When Ir on Sn's site in rutile SnO2 (P42/mnm) is calculated with HSE06 hybrid DFT, the emission width at 300 K (hole capture at charge 0) is 0.56 eV.
When silicon at the boron position (Si_B) in hexagonal BN is calculated with HSE06 hybrid DFT (remark: a charge may not be stable; this method missed its lab check on levels), the emission width at 300 K (hole capture at charge 0) is 0.91 eV.
When molybdenum at an interstitial site (Moᵢ) in B-Ta₂O₅ is calculated with HSE06 hybrid DFT (remark: a lower state may be missing; this method missed its lab check on levels), the emission width at 300 K (electron capture at charge +5) is 0.71 eV.
When palladium at the indium position (Pd_In) in bixbyite In₂O₃ (substitutional site 8a, coordination number 6 with O ligands, mean bond length at the site 2.18 Å) is calculated with HSE06 hybrid DFT, the emission width at 300 K (hole capture at charge 0) is 0.66 eV.
We ran DD-RSH-CAM on palladium at the gallium position (Pd_Ga) in alpha-Ga₂O₃ (R3̄c) and found that its emission width at 300 K (hole capture at charge 0) is 0.73 eV.
When Hf on Al's site in ScAl7N8 (Cm) (an ordered alloy, on the 2a site with 4 N neighbours at a mean 1.91 Å) is calculated with HSE06 hybrid DFT (remark: a lower state may be missing; this method missed its lab check on levels), the emission width at 300 K (hole capture at charge 0) is 0.64 eV.
When Al on Ba's site in tetragonal BaTiO3 (P4mm) is calculated with DD-RSH-CAM (remark: the perfect host is probably unstable at 0 K; this method missed its lab check on levels), the emission width at 300 K (hole capture at charge 0) is 0.69 eV.
We ran HSE06 hybrid DFT on oxygen at the carbon position (O_C) in 4H-SiC (at the 2b Wyckoff position with 4 Si nearest neighbours, average distance 1.88 Å) and found that its emission width at 300 K (hole capture at charge +1) is 0.48 eV.
We ran DD-RSH-CAM on Y on Si's site in diamond cubic Si (Fd-3m) (remark: not converged with the cell's size; a charge may not be stable; this method missed its lab check on levels) and found that its emission width at 300 K (electron capture at charge 0) is 0.27 eV.
When titanium at the aluminum position (Ti_Al) in In₃AlAs₄ (P4̄3m) (ordered phase of the alloy) is calculated with HSE06 hybrid DFT (remark: this method missed its lab check on levels), the emission width at 300 K (electron capture at charge +1) is 0.22 eV.
We ran DD-RSH-CAM on Cl on C's site in C (Fd-3m) and found that its emission width at 300 K (electron capture at charge +1) is 0.56 eV.